DFT results

A 2D sheet of HfTiAs₂Br₂ (Pm, No. 6) (2L) was studied in rVV10 (remark: doubtful), where its E_vac − E_CBM equals 3.89 eV.

an YPaO₄(110) slab (I4₁/amd, No. 141) (thickness t = 7.5 Å) was studied in r2SCAN, where its E_vac − E_CBM equals 1.82 eV.

Within r2SCAN, a 2D sheet of r-BN (2L) (remark: doubtful) is found to have an E_vac − E_CBM of 1.06 eV. In the lab, BN (cubic, F-43m) shows an electron affinity of -0.3 eV.

Within LDA, the (11-20) surface of GaAlNP (R3m) (8.6 Å film) is found to have an E_vac − E_CBM of 4.49 eV.

A 2D sheet of WSSe (Cm, No. 8) (1 monolayer) was studied in rev-vdW-DF2 (remark: doubtful), where its E_vac − E_CBM equals 3.77 eV.

Within PBEsol, a 2D sheet of SnPtSe₄ (P2/m, No. 10) (1 monolayer) is found to have an E_vac − E_CBM of 4.70 eV.

a monoclinic ZnWO₄(001) slab (thickness t = 10.0 Å) was studied in PBEsol, where its E_vac − E_CBM equals 4.75 eV.

A (110) slab of orthorhombic tridymite (SiO₂) (C222₁, No. 20) (thickness t = 13.2 Å) was studied in PBE, where its E_vac − E_CBM equals 4.92 eV. Experimentally, SiO2 (phase not stated) has an electron affinity of 0.9 eV.